HSEsol gives CrLaS₃(010) surface in Pnma, no. 62 (5.7 Å film) an electron affinity χ of 4.64 eV.
AM05 gives Pd7SnP2 in Fmmm (remark: doubtful: it includes the strain energy of another functional's geometry) a ΔE_f of -0.53 eV atom⁻¹.
PBEsol+SOC predicts that Pd₂PuSi₂(100) surface in I4/mmm, no. 139 (8.1 Å film) (remark: not the ground state) has a density of states N(E) averaged over approximately E_F ± 0.2 eV of 1.595 states/eV per atom, a largest single-site spin moment (m_max) of 4.963 μB and a maximum on-site orbital magnetic moment (absolute value) of 2.758 μB.
r2SCAN gives a Ba_Ca center in CaCu₃S₃ in R3̄, no. 148 (1 in 8) a substitutional energy of 0.56 eV.
PBEsol predicts that the (100) surface of TmFe4Si2 in P42/mnm (3.5 Å film) has a WF of 4.44 eV.
sX-LDA gives a (101̄0) surface slab of Br₆NaRb₂Rh (about 13 Å thick (on the ordered crystal's own axes), with Tl for the outermost Rb) an electron affinity χ of 4.27 eV.
N12 predicts that S substituting for O (4-fold site) in Ti3O4 in I4/mmm (1 in 20) has a density of states N(E) averaged over approximately E_F ± 0.4 eV of 0.458 states/eV per atom.
LDA gives Ir₂Mo(001) surface in Cmcm, no. 63 (10.9 Å film) (remark: doubtful: it includes the strain energy of another functional's geometry) a surface energy of 3.45 J/m^2.
HSE06 predicts that Ge₃Mo₄V in I4/mcm, no. 140 (remark: doubtful: it includes the strain energy of another functional's geometry) has a ΔE_f of -0.22 eV atom⁻¹.
optPBE-vdW predicts that an Au_Si center in CdCu₂S₄Si in Pmn2₁, no. 31 (1 in 4) (remark: doubtful: it includes the strain energy of another functional's geometry) has a substitutional energy of 3.24 eV.
r2SCAN predicts that a neutral Hf vacancy (site 3 of 3) in Hf5C3Sn2 in C2/m (30-atom cell) has an average nearest-neighbor outward relaxation at the defect site of 0.141 Å and a largest displacement magnitude among host-lattice atoms of 0.144 Å.
AM05 gives Co₂Fe₃Ga in C2/m, no. 12 a net magnetic moment μ of 1.76 Bohr magnetons per atom.